First-principles data

Calculations on CuPt3O4 (space group Cmmm) with r²SCAN yield a formation energy per atom of -0.5 eV per atom. Calculations on La2AlBN4 (space group I-4) with HSE06 yield a formation energy per atom of -1.0 eV per atom. With r²SCAN, we obtain for sodium calcium orthosilicate (space group P2_13) a formation energy per atom of -2.7 eV per atom. With r²SCAN, we obtain for Ni11Pt20Cu4Au4Zn3 (space group Cmmm) a formation energy per atom of -0.2 eV per atom. With r2SCAN+rVV10, we obtain for Ba8La6H32Se (space group R-3) a formation energy per atom of -0.8 eV per atom. Calculations on AcAsS (space group C2/m) with r²SCAN yield a formation energy per atom of -1.9 eV per atom. Calculations on La2NiCu2 (space group Cmcm) with r²SCAN yield a formation energy per atom of -0.2 eV per atom. With r2SCAN+U+rVV10, we obtain for NaFe(CO3)(SeO3) (space group R3) a formation energy per atom of -1.5 eV per atom. With r2SCAN+rVV10, we obtain for SnPBr (space group P41) a formation energy per atom of -0.4 eV per atom. Calculations on Ta7O17 (space group Pmmm) with r2SCAN+rVV10 yield a formation energy per atom of -2.9 eV per atom. Calculations on MgAl6SiAs8 (space group P-42m) with r²SCAN yield a formation energy per atom of -0.6 eV per atom. With r2SCAN+rVV10, we obtain for AcSc11Te12 (space group C2/m) (no spin) a formation energy per atom of -1.3 eV per atom. With r2SCAN+rVV10, we obtain for BeSiAs2 (space group Pmc2_1) a formation energy per atom of -0.3 eV per atom. Calculations on NbIr2 (space group P4/mcc) with r2SCAN+rVV10 yield a formation energy per atom of -0.2 eV per atom. Calculations on CsSrTaO4 (space group Pnma) with r²SCAN yield a formation energy per atom of -2.9 eV per atom. With r²SCAN, we obtain for zinc thioaluminate (space group Fd-3m) a formation energy per atom of -1.2 eV per atom. Calculations on TiNb4S4 (space group C2/m) with r²SCAN yield a formation energy per atom of -1.1 eV per atom. Calculations on Zn4Al6S13 (space group I-43m) with r²SCAN yield a formation energy per atom of -1.1 eV per atom. Calculations on Hf4Nb4TlSi8Sb4Te4 (space group Cmmm) with r²SCAN yield a formation energy per atom of -0.6 eV per atom. Calculations on yttrium scandate (space group R3c) with HSE06 yield a formation energy per atom of -3.7 eV per atom. Calculations on TaW2Co2NiB3 (space group P2_1/c) with LDA yield a formation energy per atom of -0.6 eV per atom. With r²SCAN, we obtain for Ac2B15 (space group R-3m) a formation energy per atom of -0.5 eV per atom. Calculations on Cd3Al2F12 (space group Ia-3d) with r2SCAN+rVV10 yield a formation energy per atom of -3.1 eV per atom. With r²SCAN, we obtain for Ac2Ir2O7 (space group Fd-3m) a formation energy per atom of -2.1 eV per atom.